Computed values

ZrIrNiAl [F-43m], (110) surface, 4.4 Å film by r²SCAN → mean NN distance 2.541 Å, vertical distance between the film's topmost and bottommost nuclei 2.496 Å, shortest interatomic distance 2.518 Å
LaRh2P2 [P4/nmm, #129], (100) face, 10.4 Å thick film by r²SCAN → mean NN distance 2.465 Å, vertical distance between the film's topmost and bottommost nuclei 8.926 Å, shortest interatomic distance 2.275 Å
AuSn3Sb [P21/c], (100) surface, 9.6 Å film by PBEsol → mean NN distance 2.849 Å, vertical distance between the film's topmost and bottommost nuclei 7.193 Å, shortest interatomic distance 2.791 Å
ordered WSi1.5Ge0.5 [Amm2, #38], (010) face, 9.1 Å thick film by r²SCAN → mean NN distance 2.521 Å, vertical distance between the film's topmost and bottommost nuclei 7.401 Å, shortest interatomic distance 2.466 Å
ZrAuGa [P63mc], (11-20) surface, 6.5 Å film by r²SCAN → mean NN distance 2.717 Å, vertical distance between the film's topmost and bottommost nuclei 4.970 Å, shortest interatomic distance 2.617 Å
V4SbSe8 [F-43m, #216], (001) face, 5.1 Å thick film by r²SCAN → mean NN distance 2.448 Å, vertical distance between the film's topmost and bottommost nuclei 3.089 Å, shortest interatomic distance 2.367 Å
ZrCuAl [P-6m2], (11-20) surface, 6.3 Å film by r²SCAN → mean NN distance 2.567 Å, vertical distance between the film's topmost and bottommost nuclei 4.438 Å, shortest interatomic distance 2.392 Å
Mg3SSe2 [Immm], (010) surface, 10.7 Å film by HSE06 → mean NN distance 2.615 Å, vertical distance between the film's topmost and bottommost nuclei 8.358 Å, shortest interatomic distance 2.516 Å